When monoclinic K2PtTe3 (C2/m) is calculated with r²SCAN+rVV10, the net magnetic moment μ is 0.0 μB per atom.

We ran DFT (r2SCAN) on orthorhombic Mg4NbRh4Ga (Cmmm) and found that its net magnetic moment μ is 0.0 μB per atom.

When trigonal Y2CBr2 (P-3m1) is calculated with hybrid DFT (HSE06), the computed VBM–CBM gap is 1.6 eV.

We ran r²SCAN+rVV10 on Li2AgAs (Pnma) and found that its ΔH_f is -0.5 eV atom⁻¹.

When SrLaAlGeO6 (R3) is calculated with an optimally tuned hybrid (PBE-based, with a spin-orbit correction), the computed band gap indirectness (E_dir − E_g) from the optimally tuned hybrid is 0.00 eV.

We ran DFT (r2SCAN) on Ta2Ir5Pd (P4/mmm) and found that its shear modulus is 196 GPa and its Young's modulus is 491 GPa.

We ran DFT (r2SCAN) on Fe9Co17Al6 (Fm-3m) and found that its net magnetic moment μ is 1.6 μB per atom.

When AcNi2As2 (Imm2) is calculated with DFT (r2SCAN), the ΔH_f is -0.8 eV atom⁻¹.

When tetragonal BeSi2As2 (I-4m2) is calculated with DFT (r2SCAN), the theoretical density is 3.72 g/cm³ and the cohesion energy is 3.99 eV atom⁻¹.

We ran DFT (r2SCAN) on rhombohedral Ir5Be3Si2 (R-3m) and found that its average volume per atom is 12 Å³/atom.

When the orthorhombic AcSCl (201) surface (Pnma) is calculated with r²SCAN+rVV10, the surface energy per unit area is 0.5 J/m2.

When orthorhombic Dy2Ni2Sn (Immm) is calculated with DFT (r2SCAN), the theoretical density is 9.52 g/cm³, the energy relative to competing phases is 15 meV atom⁻¹ and the total DOS at the Fermi energy is 0.63 per eV per atom.